First-principles data

## O vacancy with added H near the Al2O3/Ga-terminated GaAs(001) interface, 0.1 Å into the amorphous Al2O3 from interface 1, the upper cation-terminated (001) face of GaAs against Al2O3
r²SCAN results
remark: one site in one model; includes a wider rearrangement of the stack; its depth differs with its charge; the same calculation in HSE06 missed its lab check
defect transition level (+3/+1) above E_V of GaAs: 0.76 eV

## single O vacancy near where HfO2 meets the Ga-terminated (001) face of GaAs, 1.1 Å into the amorphous HfO2 from interface 2, the lower cation-terminated (001) face of GaAs against HfO2, at a site bonded to 1 Ga + 2 Hf
r²SCAN results
remark: one site in one model; a metastable level in HSE06; the same calculation in HSE06 missed its lab check
defect transition level (+1/0) above E_V of GaAs: 0.02 eV